DFT results

r²SCAN+rVV10 gives the monoclinic YSc2In3Se6 (001) surface (C2/m, #12) (half a layer of In termination above 3 Se) a surface energy σ of 0.24 J/m².
r²SCAN+rVV10 gives the tetragonal Sr5Bi2O2 (102) surface (P4/mmm, #123) (half a layer of Sr termination above Sr and Sr) a surface energy σ of 0.79 J/m².
r²SCAN+rVV10 gives the tetragonal CdAs2 (100) surface (I4_122, #98) (half a layer of Cd termination above As) a surface energy σ of 0.79 J/m².
r2SCAN meta-GGA gives the L21 ThAu2In (100) surface (half a layer of Au termination above ThIn) a surface energy σ of 1.20 J/m².
r2SCAN meta-GGA gives the rhombohedral SrHf(BO3)2 (10-14) surface (R-3, #148) (O termination above O and SrHfB2O2) a surface energy σ of 0.90 J/m².
r2SCAN meta-GGA gives the (100) surface of Fe2Pt3 (Fdd2) (ending in Pt over Fe) a surface energy σ of 1.70 J/m².
r2SCAN meta-GGA predicts that the (001) surface of SrNdCuS3 (Pnma) (ending in Sr over S) has a surface energy σ of 0.71 J/m².
r²SCAN+rVV10 gives the triclinic H5As3O10 (111) surface (P-1, #2) (H termination above half a layer of O, half a layer of O and O) a surface energy σ of 0.46 J/m².